First-principles data

amorphous InGaZnO4 of low density (4.75 g/cm³), Zn atom (neighbours O at 1.91, 1.92 and 1.95 Å; H at 1.77 Å; nearest metal Zn at 2.90 Å; 1.69 Å from the defect) at an O vacancy holding one H (charge -1; as H on metal; the missing O was bonded to 1 In and 3 Zn; nearest metals Zn at 1.7 Å, In at 2.0 Å, Zn at 2.3 Å, Zn at 3.1 Å and Zn at 3.2 Å) by LAK ΔSCF on r²SCAN geometries (remark: not checked against measurements; a learned potential made the glass; it may ionize in a larger cell; metals trap two of the electrons, and in HSE06 such forms are almost never as stable as charge +1; without the cell's charged background, about 0.2 eV higher per unit of positive charge) -> Zn 2p core-level binding energy shift relative to the Zn average in the defect-free film 0.09 eV